DFT results

Formula & Symmetry & Case & Method & Remark & Result \\
\hline
SrAu2In & No. 166 & In-site Mg (Mg(In)), 1 in 8 & r2SCAN+SOC & - & density of states within about 0.4 eV of the Fermi energy 0.441 states/eV per atom \\
NbVAu10 & No. 12 & - & MACE-MPA-0 (machine-learned potential) & not the ground state & E_f 0.03 eV/atom \\